First-principles data

Ga2Hg3S6 (#4)
functional: r²SCAN
E_f: -0.49 eV atom⁻¹

Mn8Si (#42)
functional: r²SCAN
G: 58 GPa
modulus of elasticity in tension: 141 GPa

La2O7Si2(110) surface (#12)
functional: r²SCAN
surface energy σ: 0.98 J m⁻²

GaGeTi4 (#187), O_i center
functional: r²SCAN
E_bind (single O interstitial): 3.56 eV
relaxation volume Ω_rel of an interstitial oxygen atom: 8.1 Å³
difference in total cell magnetic moment (with minus without one interstitial O atom): -3.35 Bohr magnetons

AsNiSc (#189)
functional: r²SCAN
E_f: -1.05 eV atom⁻¹

B2O3Ti5 (#65)
functional: r²SCAN
ρ_calc: 5.11 g/cm3
ΔE vs. competing phases: 100 meV per atom
cohesive energy (E_coh): 6.38 eV atom⁻¹
N(E_F): 0.51 per eV per atom

1T-S2Zr
functional: r²SCAN+rVV10
elongation of the equilibrium crystal habit: 1
Wulff shape flatness: 4.63
largest {hkl} Wulff area fraction: 66 %
weighted surface energy γ̄ (Wulff shape): 0.35 J m⁻²
formation energy of a 5-nanometer particle: -1.704 eV atom⁻¹
sphericity (Wulff construction): 0.65

CsGaS3 (#14)
functional: r²SCAN
mean atomic volume: 29.9 Å3/atom

Y2Mo3N6 (P63/mcm)
functional: HSE
computed bandgap: 0.58 eV

AgCd2Se4Tl (#121)
functional: r²SCAN
compression modulus: 49 GPa

ordered Sc2Se2.5S0.5 (#22)
functional: r²SCAN+rVV10
mean atomic volume: 23.4 Å3/atom

GePtSn (#14)
functional: r²SCAN
compression modulus: 110 GPa

Ba2O18Ru7 (#2)
functional: r²SCAN
mean atomic volume: 12.1 Å3/atom

CdIn2S6Zr (#141)
functional: r²SCAN+rVV10
G: 21 GPa
modulus of elasticity in tension: 56 GPa

Rh4VZn5 (#65)
functional: r²SCAN
net magnetization: 0.00 μ_B/atom

NiPt3Si(001) surface (#51)
functional: r²SCAN
surface energy σ: 1.57 J m⁻²